First-principles data

At the PBEsol level, O3-sodium cobalt oxide (P = 10 GPa) shows a ΔV/V0 of -5.660 %.
According to PBEsol, wurtzite boron phosphide (space group P63mc) (P = 8 GPa) has a ΔV/V0 of -4.247 %.
According to PBEsol, AlH3 (space group R-3c) (at 15 GPa) has a ΔV/V0 of -20.65 %.
At the PBEsol level, hexagonal close-packed magnesium (P = 4 GPa) shows a ΔV/V0 of -8.589 %.
According to PBEsol, ordered Mg0.5Zn0.5S0.5Se0.5 (space group P3m1) (P = 1.5 GPa) has a ΔV/V0 of -2.347 %.
At the r²SCAN level, hcp cadmium (P = 2 GPa) shows a ΔV/V0 of -3.594 %.
According to PBEsol, rutile ZnF2 (space group P42/mnm) (at 6 GPa) has a ΔV/V0 of -4.689 %.
At the PBEsol level, zircon-type LuVO4 (space group I41/amd) (at 6 GPa) shows a ΔV/V0 of -3.655 %.
At the PBEsol level, palladinite (palladium oxide) (P = 15 GPa) shows a ΔV/V0 of -7.071 %.
At the PBEsol level, L11 PtCu (space group R-3m) (at 5 GPa) shows a ΔV/V0 of -2.051 %.
According to PBEsol, 2H-silicon carbide (P = 1.5 GPa) has a ΔV/V0 of -0.660 %.
According to PBEsol, hcp titanium (P = 10 GPa) has a ΔV/V0 of -7.109 %.
At the r²SCAN level, NaNCO (space group R3m) (P = 4 GPa) shows a ΔV/V0 of -10.33 %.
At the PBEsol level, delafossite silver indium oxide (space group R-3m) (P = 5 GPa) shows a ΔV/V0 of -3.829 %.
At the PBEsol level, ScAuGe (space group P63mc) (P = 2.5 GPa) shows a ΔV/V0 of -2.107 %.
According to PBEsol, B2PSb (space group P-4m2) (at 4 GPa) has a ΔV/V0 of -2.819 %.
According to PBEsol, IrO2 (space group P42/mnm) (at 4.5 GPa) has a ΔV/V0 of -1.478 %.
At the PBEsol level, AlB2-type hafnium diboride (space group P6/mmm) (P = 5 GPa) shows a ΔV/V0 of -1.813 %.
According to PBEsol, CsNaS (space group P4/nmm) (P = 0.5 GPa) has a ΔV/V0 of -1.998 %.
According to PBEsol, LuAuGe (space group P63mc) (P = 12 GPa) has a ΔV/V0 of -8.754 %.
At the PBEsol level, 2H delafossite copper indium oxide (P = 8 GPa) shows a ΔV/V0 of -5.500 %.
According to PBEsol, alpha-Ta2C (space group P-3m1) (at 9 GPa) has a ΔV/V0 of -3.038 %.